Simulation summary

C on Si's site near the interface of SiO2 on the polar faces of 4H-SiC, 5.8 Å into the 4H-SiC from interface 1, the Si face, (0001), of 4H-SiC against SiO2, at a site bonded to 4 C
functional: TASK
remark: one site in one model; one charge is only metastable; the same calculation in HSE06 missed its lab check
thermodynamic transition level ε(+1/0) relative to the 4H-SiC valence band maximum: -0.38 eV